(11$\bar{2}$0)-oriented δ-WN surface (P$\bar{6}$m2), 14.2 Å film by DFT-LDA => vacuum work function 4.77 eV; vs lab value: WN (phase not stated): work function 5 eV